| Compound | Space group | System | Functional | Remark | Result |
|---|---|---|---|---|---|
| an O vacancy with added S near the interface of amorphous HfO2 on amorphous InGa3Zn2O8 | - | 0.2 Å into the amorphous HfO2 from interface 1 | HSE06 | one site in one model; includes a wider rearrangement of the stack; not checked against measurements | dissociation energy for release of a free S atom, defect charge q = 0 in both initial and final states 4.31 eV |
| amorphous In2O3 (a-In2O3) | - | O atom (of a hydroxyl; neighbours In at 2.17 Å (which has 6 O), In at 2.35 Å (6 O); H at 0.995 Å; 0.99 Å from the defect) at interstitial H (charge +1; as a hydroxyl; nearest metals In at 2.4 Å, In at 2.4 Å, In at 2.8 Å, In at 2.9 Å and In at 3.3 Å) | LAK ΔSCF on r²SCAN geometries | a learned potential made the glass; without the cell's charged background, about 0.2 eV higher per unit of positive charge | EB(O 1s) − ⟨EB(O 1s, defect-free film)⟩ 1.06 eV |
| decomposition of surface-bound CH3C(C)CHC(CH)CH3 to surface-bound CH3C(CH)CHC(C)CH2 and hydrogen adatom on Ru(10-15) | - | - | harmonic transition-state theory on rev-vdW-DF2 | this method missed its lab check on barriers | lg(k_fwd/s⁻¹) at 200 °C 12.6; lg(k_fwd/s⁻¹) at 300 °C 12.7; lg(k_fwd/s⁻¹) at 400 °C 12.7; common logarithm of the rate constant of the back reaction in s⁻¹ per site, at 300 °C and unit coverages 9.7 |
| amorphous InGaZnO4 (cooled at 270 K/ps) | - | O atom (bonded to 1 In and 3 Zn; 3.26 Å from the defect) at an O vacancy (charge +2; the missing O was bonded to 1 In, 1 Ga and 2 Zn; nearest metals In at 2.4 Å, Zn at 2.4 Å, Ga at 2.6 Å, Zn at 3.0 Å and Zn at 3.2 Å) | r2SCAN | not checked against measurements; a learned potential made the glass; without the cell's charged background, about 0.2 eV higher per unit of positive charge; with the core hole its sign may differ | O 1s XPS binding energy shift (initial-state approximation) referenced to the mean of all O sites in the defect-free film 0.06 eV; initial-state oxygen 1s core-electron binding energy minus that of the same atom without the defect -0.25 eV |
| gas-phase reaction TaMe5 + HF → TaMe4F + CH4 | - | - | transition-state theory on ωB97M(2)//PBE0-D3(BJ) | not checked against measurements; the reactants first form a complex; the barrier from the reactants' complex may be much higher | log10 of the pseudo-first-order rate coefficient (s⁻¹) at 200 °C under 100 Pa of the co-reactant 3.5; log10 of the pseudo-first-order rate coefficient (s⁻¹) at 300 °C under 100 Pa of the co-reactant 3.4; log10 of the pseudo-first-order rate coefficient (s⁻¹) at 400 °C under 100 Pa of the co-reactant 3.3 |
| zinc blende SiGe | F-43m, #216 | P substituting for Si neighboring a vacancy on the Si sublattice, an ordered alloy, charge 0, spin 1/2, about C1 symmetry, nucleus: Si with 4 Ge at 2.40 to 2.49 Å, 5.81 Å from the atom with the most spin | DD-PBE0 on HSE06 geometries | the ground state is unsure; the isotropic part lacks core polarization | isotropic hyperfine interaction with the ²⁹Si nucleus -25.8 MHz; ²⁹Si anisotropic hyperfine parameter b (with A∥ = a + 2b) -4.91 MHz |
| the gas-phase dissociative ionization e⁻ + SnCl3(NSi2H6) → SnCl2(NSi2H6) + Cl⁺ + 2 e⁻ | - | - | r²SCAN-D4//ωB97X-D3(BJ) | not checked against measurements | thermochemical threshold at 0 K 16.55 eV |
| corundum (Al2O3) | - | C substituting for Al neighboring C substituting for Al, charge +2 | r2SCAN | - | mean QTAIM charge q(O) of 2 atoms 1.4 Å from the centre of the defect -1.34 e; mean QTAIM charge q(O) of 2 atoms 2.2 Å from the centre of the defect -1.38 e; mean QTAIM charge q(O) of 2 atoms 2.8 Å from the centre of the defect -1.39 e; mean QTAIM charge q(O) of 2 atoms 3.0 Å from the centre of the defect -1.64 e; mean QTAIM charge q(O) of 2 atoms 3.4 Å from the centre of the defect -1.67 e; mean QTAIM charge q(O) of 2 atoms 3.9 Å from the centre of the defect -1.67 e |
| two-atom system of uncharged Ti and I in free space | - | lowest electronic state found | scalar-relativistic r²SCAN | - | ΔE from the lowest to the next-lowest electronic configuration found at R = 1.6 Å 0.04 eV; ΔE from the lowest to the next-lowest electronic configuration found at R = 1.8 Å 0.06 eV; ΔE from the lowest to the next-lowest electronic configuration found at R = 2 Å 0.03 eV; ΔE from the lowest to the next-lowest electronic configuration found at R = 2.2 Å 0.02 eV; ΔE from the lowest to the next-lowest electronic configuration found at R = 2.4 Å 0.02 eV |
| pseudomorphic Al0.25Ga0.75N/GaN(0001) | - | mean line of the regular N atoms inside the GaN in a stack | r²SCAN ΔSCF on HSE06 geometries | one small model of the interface; the alloy is an ordered stand-in | nitrogen 1s core-electron binding energy (ref. GaN VBM, single-line experimental calibration) 395.71 eV |
| β-phase Si3N4 (0001) surface with areal densities of 6.0 NH2/nm² and 6.0 NH/nm² | - | band of the N-H stretch of weakly hydrogen-bonded NH2 bonded to Si (one mode per cell) at the reacting site after the step N-HfCl3* + NH3 → N-HfCl2(NH2)* + HCl (earlier: HfCl4 binds at N-H and loses Cl as HCl), 1.5 nm² cell | PBEsol | the product may have lower forms | mean bond length ⟨r⟩ of the stretching bonds 1.039 Å |
| HPO4²⁻ binding to [Co(H2O)6]³⁺ in water to give [Co(HPO4)(H2O)5]⁺ with release of H2O | - | ligand, in any protonation state: phosphate | ωB97M-V/C-PCM//B3LYP-D4 with no outer waters | the same calculation in ωB97M-V/SMD missed its lab check | log₁₀ K_bind (25 °C) 44.1 |
| amorphous SiO2 surface bearing 4.1 OH groups per nm² | - | reaction [C2H3O2]* + HfCp2Cl2 → Cl* + [C2H3O2]Hf(C5H5)2Cl (HfCp2Cl2 = dichlorobis(cyclopentadienyl)hafnium) at a full inhibitor layer of acetic acid (bound by AcOH + OH* → C2H3O2* + H2O; 3.4 per nm²), 1.45 nm² cell | ωB97M-V//r²SCAN+rVV10 | not checked against measurements; one patch of a glass that a learned potential made; the slab has a lower form | ΔE, separated reactants → separated products 0.41 eV |
| clean Ge(001)-2×1 | - | reaction In (second layer) + Ge (top layer) → In (top layer) + Ge (second layer) (direct exchange between the top two layers; the two bonded atoms swap places directly, with no adatom or vacancy to help), 2.56 nm² cell | HSE06-D3(BJ)//r²SCAN+rVV10 | not checked against measurements; its electronic state is in doubt | activation barrier from an intermediate 0.94 eV; Ea,rev 1.42 eV; overall barrier height, largest energy difference between any state and a later, higher one 0.97 eV |
| Si(111), with one OH on each top Si atom | - | etch step (*Si)3Si(OH) + HBr(g) → (*Si)3SiBr + H2O(g) (HBr replacing OH), 1.15 nm² cell | HSE06-D3(BJ)//r²SCAN+rVV10 | not checked against measurements | E(separated products) − E(separated reactants) -0.44 eV; energy of the adsorbed products relative to the separated reactants -0.59 eV; E_des of the gaseous product 0.15 eV |
| beta-Ga2O3 | - | oxygen monovacancy (V_O), fourfold O site, neutral | HSE06 | a lower structure may have been missed; this charge state may not be the stable one | shortest vacancy–Ga distance 1.55 Å; d(vacancy–Ga) for the 2nd nearest Ga 1.99 Å; distance of the 3rd through 4th nearest gallium atoms from the vacant lattice site 2.16 Å |
| amorphous HfO2 surface bearing 6.7 OH groups per nm² | - | reaction Hhfac → hfac* + H* (by O-H scission; Hhfac = hexafluoroacetylacetone (enol)), 1.19 nm² cell | HSE06-D3(BJ)//r²SCAN+rVV10 | not checked against measurements; one patch of a glass that a learned potential made | reaction energy with the products still adsorbed, referenced to the separated reactants -1.71 eV |
| gaseous Ir(acac)3⁻ | - | doublet, anion of: tris(acetylacetonato)iridium | ωB97X-D3(BJ) | the ion is at best metastable | Hirshfeld charge on Ir 0.42 e; least positive Hirshfeld charge on one acetylacetonato ligand -0.86 e; most positive Hirshfeld charge on one acetylacetonato ligand -0.27 e; Hirshfeld Nα − Nβ for the Ir atom 0.03; lowest Hirshfeld spin population on one acetylacetonato ligand 0.00; highest Hirshfeld spin population on one acetylacetonato ligand 0.97 |
| amorphous In-Zn oxide (In:Zn = 1:5) | - | Zn atom (neighbours O at 1.90, 1.91 and 1.93 Å; nearest metal Zn at 3.09 Å; 2.34 Å from the defect) at an O vacancy (charge +2; the missing O was bonded to 4 Zn; nearest metals Zn at 1.9 Å, Zn at 2.3 Å, Zn at 2.3 Å, Zn at 2.6 Å and Zn at 3.1 Å) | HSE06 ΔSCF on r²SCAN geometries | not checked against measurements; a learned potential made the glass; without the cell's charged background, about 0.2 eV higher per unit of positive charge | EB(Zn 2p) − ⟨EB(Zn 2p, defect-free film)⟩ 0.64 eV |
| OH on Al/Ni-terminated NiAl(110) in the presence of preadsorbed oxygen (10.7 × 10¹⁴ atoms/cm²) | - | 0.94 nm² cell | rev-vdW-DF2 | the surface itself rearranges; an adsorbed state may be short-lived | q_Bader(ads) -0.88 e; work function shift upon adsorption -0.76 eV; highest unscaled harmonic adsorbate frequency ω_max 3625 1/cm |
| aqueous half-reaction [Cu(C2F3O2)(H2O)5]⁺ + e⁻ ⇌ [Cu(C2F3O2)(H2O)3] + 2 H2O | - | ligand, in any protonation state: trifluoroacetate | ωB97M-V/SMD//B3LYP-D4 with no outer waters and a literature proton hydration energy | this method missed its lab check; the method's mean absolute error on like measurements is 0.49 V | standard electrode potential vs SHE 0.52 V |
| Ti(CH3)2 adsorbed on the silicon-terminated (021) face of the C49 polymorph of TiSi2 (a axis shortest, b axis longest) | - | - | rev-vdW-DF2 | a bond is so stretched that an adsorbate may be little more than its pieces | shortest Ti-Si distance (adsorbate Ti, surface Si) 2.53 Å; shortest bond between an Ti atom of the adsorbate and an Ti atom of the surface 2.75 Å; shortest C-Si distance (adsorbate C, surface Si) 1.96 Å; titanium–carbon bond length in the adsorbate 2.26 Å; longest C-H bond length in the adsorbate 1.13 Å |
| the gas-phase dissociative ionization e⁻ + TiEtCl3 → TiCl3⁺ + C2H5 + 2 e⁻ | - | - | ωB97M-V//ωB97X-D3(BJ) | not checked against measurements | thermochemical threshold at 0 K 11.16 eV |
| a free-standing (100) film of 5 cation layers cut from body-centred tetragonal (P42/mnm) AlN | - | indexed on a 5.3 × 5.3 × 3.1 Å cell, bare | r²SCAN on r²SCAN+rVV10 geometries | not checked against measurements | surface formation energy (mean of both faces) 1.76 J/m²; E − E_bulk(wurtzite, P63mc) 422.2 meV per cation; energy of the crystal that it was cut from relative to the bulk wurtzite (P63mc) phase 63.7 meV per cation; size of the vacuum-level shift from one face to the other 0.00 eV |
| PO adsorbate on Mo(321) | - | - | rev-vdW-DF2 | this method missed its lab check | reaction energy to form it from the gases H2O, PH3 and H2 -3.05 eV |
| Si4O5N2 on Si(001) | - | Si dangling bond (backed by three Si, a model of the Pb1 centre) near the interface, 1.0 Å into the Si from interface 2, total charge 0, reaction: among the atoms of Si-F + H2O, a step that breaks Si-F and Si-O and forms Si-O and Si-F | HISS | one path at one site in one model; not checked against measurements | energy of reaction (final minus initial state) 0.96 eV |
| AlCl3 adsorbed on the clean Ni(100) surface | - | coverage 1.04 per nm², intact | rev-vdW-DF2 | at best metastable, as a reacted form is lower in r2SCAN+rVV10 | shortest adsorbate–surface Al–Ni distance 2.31 Å |
| two-atom system of uncharged Ni and Xe in free space | - | lowest electronic state found, classical scattering by the repulsive part of the potential, by centre-of-mass energy | scalar-relativistic MP2 | not checked against measurements; less sure, as one determinant describes the pair poorly; far from CCSD(T), as second order isn't enough | elastic momentum-transfer cross section Qm at 100 eV 4.30 Å² |
| vacuum-separated Hf0.5Zr0.5O2 (100) slab containing 8 cation planes and constructed from the tetragonal structure (space group P42/nmc) | - | indexed on a 3.6 × 3.6 × 5.2 Å cell, Hf and Zr in alternate planes, with 3 × (O replaced by NH) on each face per 37 Å² cell | r²SCAN+rVV10 | not checked against measurements; it may have no barrier to the lower form; only metastable | tensile (+) or compressive (−) surface stress along the cell's 5.18 Å axis -0.08 N/m; in-plane surface stress normal to the 5.18 Å lattice vector (positive = tensile) 7.19 N/m; absolute in-plane shear surface stress parallel to the 5.18 Å cell edge 0.06 N/m |
| P42/nmc tetragonal HfO2, Ca on 6.25% of cation sites, compensating O vacancies on 3.12% of O sites | - | clamped to the polar phase's (001) plane at -2% biaxial strain, in its own lowest orientation, one quasi-random Hf30Ca2O62 cell | r2SCAN | the same calculation in r2SCAN+rVV10 missed its lab check; the tetragonal cell is distorted, and is tetragonal only on average | mean static dielectric constant at fixed strain 23.9; ε⊥ at constant strain (4-fold axis in-plane) 25.5; minimum principal static dielectric constant (clamped, constant strain) 21.4; median principal value of the static relative permittivity tensor, constant strain 24.7; highest principal static k value at fixed strain 25.6 |
| unpassivated clean GaSb(110) surface | - | reaction Zn (adatom) + Ga (top layer) → Zn (top layer) + Ga (adatom) (an adatom's exchange into the top layer), 1.58 nm² cell | HSE06-D3(BJ)//r²SCAN+rVV10 | not checked against measurements | activation barrier 0.94 eV; Ea,rev 0.82 eV |
| bare RuO2(110) | - | surface O atom (bonded to 3 Ru; 1.2 Å below the surface's top heavy atom; one of 12 alike) | r²SCAN on r²SCAN+rVV10 geometries | - | ground-state q_Bader(O) -0.87 e; Bader charge on core-ionised O, counting the hole's positive charge -0.64 e |